Simulation summary

| Compound | Symmetry | Theory | Remark | Computed bandgap [eV] | experiment |
|---|---|---|---|---|---|
| Ca3Hf2Ge2Mo3O20 | C2/c | DFT-HSE06 | - | 4.60 | - |
| Nb6SnAs | F4132 | DFT (LDA) | - | 0.00 | - |
| PdGeO4 | P2/m | DFT-HSE06 | - | 1.29 | - |
| Cs3YBiSb | Pccm | DFT-r2SCAN | - | 0.90 | - |
| YNbO3 | Pca21 | DFT-HSE06 | - | 2.23 | - |
| BaLaThCu2AuBi4 | Cc | r2SCAN+rVV10 | - | 0.30 | - |
| Bi2MgO2F4 | P21/c | DFT-HSE06 | - | 4.44 | - |
| Ra2HfO4 | Pbam | G0W0 with spin-orbit coupling | - | 4.43 | - |
| Hg2Cd(AsF6)F | P31c | DFT-HSE06 | - | 2.34 | - |
| Be2PH | R-3m | DFT-r2SCAN | - | 1.93 | - |
| Hf3ZrO8 | Pnnn | DFT-HSE06 | - | 6.12 | - |
| NO2F (nitryl fluoride) | Cc | DFT-HSE06 | - | 6.63 | - |
| Ti3InC2 MAX phase | - | DFT-r2SCAN | - | 0.00 | - |
| andalusite (Al2SiO5) | - | DFT-HSE06 | - | 6.86 | band gap = 9.2 eV (andalusite, 300 K, normal-incidence specular reflectance) |
| tetragonal trizinc diphosphide | - | DFT-HSE06 | - | 1.17 | band gap = 1.5 eV (tetragonal, direct) |
| Pt2IrTeSe5 | Pm | DFT-HSE06 | - | 0.54 | - |
| FeCo3Be4 | Im-3m | DFT-r2SCAN | - | 0.00 | - |
| PrCuO2 | R-3m | DFT-HSE06 | 4f levels left out | 3.72 | - |
| Zn3In2VO8F | Cmc21 | DFT-HSE06 | - | 3.54 | - |
| Mg2HgZnSe4 | I-42m | DFT-HSE06 | - | 2.13 | - |
| Cu5CdSn2Te4Se4 | P-42m | DFT-r2SCAN | - | 0.00 | - |
| AgCrOF4 | P4/n | DFT-HSE06 | - | 3.42 | - |
| MnPt2Be2 | Immm | DFT-r2SCAN | - | 0.00 | - |
| GaAlSi2Se2 | P-3m1 | DFT-HSE06 | - | 1.50 | - |